Calculated properties

cubic NaAu3VTe4 (space group P-43m) by r2SCAN -> volume 30.3 Å³ per atom
MnFe3 (space group P2/m) by PET-OMat-S (machine-learned potential) -> volume 11.2 Å³ per atom
Hf3Sc3CoSb2 (space group P-62m) by SG4 -> density of states within about 0.2 eV of the Fermi level 1.275 states/eV per atom, shear modulus (Hill average) 51.16 GPa, Young's modulus (Hill average) 131.3 GPa, elastic constant C11 175.1 GPa, elastic constant C12 87.05 GPa, elastic constant C13 70.90 GPa
trigonal BaScO6I (space group P312) by r2SCAN -> volume 15.8 Å³ per atom
trigonal VPt2Se3Te3 (space group P31m) by r2SCAN+D3(BJ) -> net moment 0.17 μB per atom
cubic HfTa (space group Pm-3m), -1.5% biaxial strain in the (001) plane by HSEsol (remark: without LO-TO splitting) -> top optical phonon 137 cm⁻¹
tetragonal HgPb4Se4Te (space group I4mm) by r2SCAN -> energy of formation -0.50 eV per atom
InAl3PAs3 (space group Pmm2), -1.6% uniaxial strain along [001] by HSE06 -> lattice constant a 4.067 Å, lattice constant b 4.068 Å, lattice constant c 11.29 Å, density 4.015 g/cm³, mean distance to the nearest neighbour 2.452 Å, shortest distance from In to its first shell of neighbours 2.593 Å